At the r2SCAN meta-GGA level, a Si vacancy near the interface of SiO2 on Si0.75Ge0.25(110) strained to Si (2.9 Å into the Si0.75Ge0.25 from interface 1, at a site bonded to 2 Ge + 2 Si) (remark: one site in one model; a metastable level in HSE06; includes a wider rearrangement of the stack; the carrier is trapped on other atoms nearby; its rebonding leaves an atom further out short of a bond; not converged with the cell's size; the same calculation in HSE06 missed its lab check) shows a 0/-1 CTL relative to the Si<sub>0.75</sub>Ge<sub>0.25</sub> VBM of 0.54 eV.